Fe3Ni in R-3m, (0001) surface, 6.5 Å film by DFT-r2SCAN → density of states within about 0.2 eV of the Fermi level 0.590 states/eV per atom, spin polarisation near the Fermi level -60.65 %, largest spin moment on one atom 3.137 μB
orthorhombic Hf2ZrIn3 in Cmmm, no. 65, (010) facet, 13.1 Å thick by MACE-MPA-0 (machine-learned potential) → surface energy 1.30 J/m2
cubic ScRh3C in Pm-3m, no. 221, neutral Rh-on-Sc antisite defect, cell size N_atoms = 35 by DFT-r2SCAN (remark: doubtful: the moment doesn't fit the electron count, so bands are partly filled on this k-mesh) → calculated gap between filled and empty levels 0.000 eV
Pd2B in Pnnm, (110) surface, 13.8 Å film by DFT-HSE06 → work function 4.28 eV
tetragonal Ti2Ga3 in P4/m, no. 83 by r²SCAN+SOC (remark: doubtful: it includes the strain energy of another functional's geometry) → energy of formation -0.51 eV/atom
stannite Cu2ZnSiTe4 in I-42m, V substituting for Zn, 1 in 5 by vdW-DF2 (remark: doubtful: the moment doesn't fit the electron count, so bands are partly filled on this k-mesh) → net spin moment of the cell 2.79 μB, largest spin moment on one atom 2.338 μB
monoclinic Ba4N2FBr in C2/m, no. 12 by DFT-r2SCAN → volume 26.0 Å³/atom
Ca2AsH in P4/nmm, (100) surface, 8.7 Å film by DFT-PBEsol → ionization energy 2.91 eV
monoclinic Co5NiAl6 in P2/m, no. 10, (100) facet, 18.0 Å thick by DFT-r2SCAN → mean distance to the nearest neighbour 2.424 Å, distance between the film's outermost nuclei 16.38 Å, shortest distance between two atoms 2.358 Å
monoclinic MnNiS4 in C2/m, no. 12 by rVV10 → density of states within about 0.2 eV of the Fermi level 0.385 states/eV per atom, spin polarisation near the Fermi level -35.23 %, shear modulus (Hill average) 25.71 GPa, Young's modulus (Hill average) 65.98 GPa, largest spin moment on one atom 2.626 μB, Poisson's ratio (Hill average) 0.283
tetragonal YRhAu2 in I4/mmm, no. 139, (100) facet, 6.0 Å thick by mTASK → work function 3.60 eV
Cd2Ge2AsP3 in C2 by DFT-r2SCAN → density 4.825 g/cm³, mean distance to the nearest neighbour 2.405 Å, lattice constant a 12.36 Å, lattice constant b 5.796 Å, lattice constant c 5.836 Å, β of the conventional cell 117.7 °
orthorhombic TiRu3P2 in Pmc21, no. 26 by PET-MAD-S 1.6 (machine-learned potential) (remark: without LO-TO splitting) → top optical phonon 447 cm-1
hexagonal Y3Au2Ag3 in P-62m, no. 189 by DFT-HSE06 (remark: doubtful: it includes the strain energy of another functional's geometry) → energy of formation -0.57 eV/atom
monoclinic MnFe2Pt2Ni in P2/m, no. 10, substitutional Al impurity at the Pt site, 1/16 substitution by DFT-r2SCAN → density of states within about 0.4 eV of the Fermi level 0.667 states/eV per atom, net spin moment of the cell 0.000 μB, largest spin moment on one atom 4.054 μB
NiAs-type aluminium phosphide, (10-10) facet, 15.5 Å thick by r²SCAN+rVV10 → work function 6.00 eV
monoclinic Si8CGe7 in Pm, no. 6, substitutional Ga impurity at the Si site (site 4 of 8), 6.25% Ga-doped by DFT-PBEsol → density of states within about 0.4 eV of the Fermi level 0.145 states/eV per atom
Ba3Sn2BiO9 in P-3m1, neutral Bi-on-Sn antisite, 30-atom cell, from the pure elements by r²SCAN+SOC (remark: doubtful: it includes the strain energy of another functional's geometry) → defect formation energy 3.02 eV
trigonal TiPtS3Se in P3m1, no. 156 by r²SCAN+D3(BJ) → lattice constant a 3.523 Å, lattice constant c 11.09 Å
hexagonal Hf4AlC2Se in P-6m2, no. 187, substitutional Br impurity at the Se site, 1/4 substitution by DFT-r2SCAN → lattice constant a 3.347 Å, lattice constant c 13.41 Å, mean distance from the doped site to its 6 nearest neighbours 2.801 Å, change in volume per atom 0.268 %
CaInBr3, (010) film, about 14 Å thick by DFT-r2SCAN → ionization energy 5.99 eV
trigonal MoP (molybdenum phosphide) in P3m1, no. 156, substitutional Pb impurity at the Mo site, 1/18 substitution by r²SCAN+rVV10 → density of states within about 0.4 eV of the Fermi level 0.414 states/eV per atom
trigonal CaLaPd2As2 in P-3m1, no. 164 by DFT-PBEsol → density of states within about 0.4 eV of the Fermi level 0.367 states/eV per atom
Ag2CdSiTe4 in I-42m, (100) surface, 6.3 Å film by DFT-r2SCAN → ionization energy 5.33 eV
tetragonal Ba10Bi4O3 in I4/mmm, no. 139, substitutional Si impurity at the Bi site (9-fold site), 1/8 substitution by DFT-HSE06 → density of states within about 0.4 eV of the Fermi level 0.391 states/eV per atom
rhombohedral Cd5HgSSe5 in R3, no. 146 by DFT-HSE06 → calculated widest gap near the Fermi level 1.335 eV, calculated gap between filled and empty levels 1.335 eV
hexagonal TiCrAs in P-62m, no. 189, substitutional P impurity at the As site (next to 6 Cr and 3 Ti), 1/9 substitution by DFT-HSE06 (remark: doubtful: it includes the strain energy of another functional's geometry) → substitution energy -1.49 eV
tetragonal ZrPt2Ag in I4/mmm, no. 139, substitutional Ga impurity at the Pt site, 1/16 substitution by DFT-HSE06 → substitution energy 1.29 eV
rhombohedral ordered PbSe0.625Te0.375 in R-3m, no. 166 by DFT-HSE06 → calculated widest gap near the Fermi level 0.919 eV, calculated gap between filled and empty levels 0.919 eV
Y3RhPd2Sn3 in P31m by mBEEF → density of states within about 0.4 eV of the Fermi level 0.392 states/eV per atom
tetragonal YFeB in P4/nmm, no. 129, (101) facet, 12.7 Å thick by DFT-PBEsol → net moment 0.16 μB/atom
orthorhombic BaCrO4 (barium chromate) in Cmcm, no. 63, (001) facet, 4.0 Å thick by DFT-HSE06 → ionization energy 7.66 eV